r2SCAN predicts that Ta4Ir5Sb5 [I-4] has a phonon contribution to the Helmholtz free energy (T = 50 K) of 28 meV/atom, a phonon contribution to the Helmholtz free energy (T = 100 K) of 24 meV/atom, a phonon contribution to the Helmholtz free energy (T = 200 K) of 4 meV/atom, a phonon contribution to the Helmholtz free energy (T = 298 K) of -27 meV/atom, a phonon contribution to the Helmholtz free energy (T = 600 K) of -165 meV/atom and a phonon contribution to the Helmholtz free energy (T = 1000 K) of -408 meV/atom. r2SCAN predicts that the Sc(2p) photoemission peak of Sc2 Se2 Te1 [Immm] (reference: scandium, in space group 194) has an EB referred to the valence-band maximum (VBM) of 399.80 eV, a chemical shift of the core level of 1.50 eV, an initial-state CLS of 0.64 eV and a core-level shift due to final-state effects of 0.86 eV. r2SCAN predicts that CaGeF6 [R-3] has a first moment of the normalized calcium partial phonon density of states of 229 cm-1, a first moment of the normalized germanium partial phonon density of states of 315 cm-1 and a first moment of the normalized fluorine partial phonon density of states of 320 cm-1. r2SCAN gives hexagonal europium sesquioxide (calculated at 600 K) a lattice thermal conductivity of 3.2 W/mK, a κL (isotopically pure) of 3.2 W/mK, a polycrystalline lattice thermal conductivity (100 nm grain size) of 2.6 W/mK, a lattice thermal diffusivity αL of 1.2 mm²/s, a heat capacity at constant volume (Cv) of 2.77 MJ/(m³ K) and an anharmonic phonon line width in % of frequency (heat-capacity-weighted average) of 5.9.